formula  space group  case  theory  result
(010) As1 F1 O4 Zr1 surface  C2/m, no. 12  terminated by O over ZrAsO2F  r²SCAN  occupied surface-state energy relative to the VBM 0.16 eV; depth of empty surface states below the conduction band minimum 0.23 eV; direction-averaged surface stress (tensile positive) 0.2 N/m
(001) Lu1 O4 Ta1 surface  I4_1/a, no. 88  terminated by 2 O over LuTa  r²SCAN  occupied surface-state energy relative to the VBM 0.30 eV; direction-averaged surface stress (tensile positive) 2.0 N/m
(100) normal spinel Mg2TiO4 surface  Fd-3m, no. 227  terminated by half a layer of Mg2O4 over Ti  r²SCAN  occupied surface-state energy relative to the VBM 1.33 eV; depth of empty surface states below the conduction band minimum 0.21 eV; direction-averaged surface stress (tensile positive) -1.1 N/m
(100) Ba1 Cl1 N1 O3 surface  Pnma, no. 62  terminated by Ba over O  r²SCAN  occupied surface-state energy relative to the VBM 0.33 eV; direction-averaged surface stress (tensile positive) 0.4 N/m